Calculated properties

Calculations on an isolated slab with 3 metal-atom layers built from bulk P21/c Hf₀.₅Zr₀.₅O₂ in the (010) orientation (clean surfaces, Hf and Zr occupying alternate lattice planes) with r2SCAN+rVV10 (remark: the same calculation in HSE06 missed its lab check; it may have no barrier to the lower form; only metastable; the k-mesh can miss a band edge) yield an ionization energy from the bulk VBM at the surface with the higher vacuum level of 7.87 eV and an ionisation potential from the bulk valence band maximum at the lower-vacuum-level face of 7.51 eV.

Calculations on the dissociative ionization channel e⁻ + RuH₂(PF₃)₃ → RuH₂(PF₃)₂⁺ + PF₃ + 2e⁻ (gas phase, rearranged cation) with B2GP-PLYP-D3(BJ)//ωB97X-D3(BJ) (remark: not checked against measurements) yield a 0 K thermochemical threshold energy of 10.40 eV.

Calculations on the gas-phase reaction SiF2Cl2 → SiF2Cl + Cl with a collision-limit estimate on ωB97M(2)//PBE0-D3(BJ) (remark: not checked against measurements) yield a log10 of the upper-bound first-order rate constant (s⁻¹) in the high-pressure limit at 200 °C of -35.5, a log10 of the upper-bound first-order rate constant (s⁻¹) in the high-pressure limit at 300 °C of -26.3 and a log10 of the upper-bound first-order rate constant (s⁻¹) in the high-pressure limit at 400 °C of -19.8.

Calculations on a vacancy of Ba paired with a vacancy of O at the 180° domain wall on (100) in tetragonal BaTiO3 (with a and b clamped to SrTiO3, charge 0, defect at (0, 0, 0) and (-0.5, -0.5, 0) of the non-polar parent's cell, one defect per 65 Å² of wall) with PBEsol on r2SCAN+rVV10 geometries (remark: not checked against measurements; the defect partly reverses its neighbours) yield a domain-wall binding energy of the defect (positive = bound) of 0.055 eV and a magnitude of the energy change of the defect from one domain to the other of 0.000 eV.

Calculations on the reaction O-H* + HfCl4 → O-HfCl3* + HCl at a full inhibitor layer of butanal (bound by butanal + H* → C4H9O*; 3.0 per nm²) on hydroxylated monoclinic ZrO2(-111), with 4.5 bridging OH per nm² (1.33 nm² cell, gas at 10 Pa) with transition-state theory on rev-vdW-DF2//r2SCAN+rVV10 (remark: not checked against measurements; a lower path may exist; from a constrained structure, not a true saddle; the top may be a constrained point on the way into the layer; with estimated vibrations) yield a log10 of the rate constant from the adsorbed state in s⁻¹ at 250 °C of 0.6.

With rev-vdW-DF2, we obtain for C2 adsorbed on Al/Ir-terminated IrAl(110) (remark: this method missed its lab check) a formation energy ΔEf with respect to gaseous CH₄ and H₂ of 3.51 eV.

Calculations on a surface Ru atom (bonded to 9 Ru, and to O and C of the adsorbate; 1.2 Å below the adsorbate-free surface's top heavy atom; one of 3 alike) beside intact adsorbed tricarbonyl(1,3-cyclohexadiene)ruthenium on Ru(0001) surface with a 1/4 ML p(2×2) oxygen adlayer in hcp hollow sites (0.99 nm⁻² coverage) with r2SCAN+rVV10 yield a d_min(Ru–Ru) of 2.55 Å, a max. Ru-Ru bond distance of 2.75 Å, a Ru(surface)-O(adsorbate) bond distance of 2.15 Å and a Ru(surface)-C(adsorbate) bond distance of 2.16 Å.

With HSE06 ΔSCF on r2SCAN geometries, we obtain for the nearest metal to an H on metal at an O vacancy holding one H (charge -1; with two electrons trapped on metals) in non-crystalline In–Ga–Zn oxide with [In]:[Ga]:[Zn] = 2:1:2 (remark: not checked against measurements; a learned potential made the glass; most sites may ionize in a larger cell; some sites aren't minima in HSE06; some sites include a lasting rearrangement of the glass; most sites are probably less stable than at charge +1) a 1-standard-deviation spread of the In 3d XPS chemical shift over the 5 sites at which that atom is indium of 0.20 eV.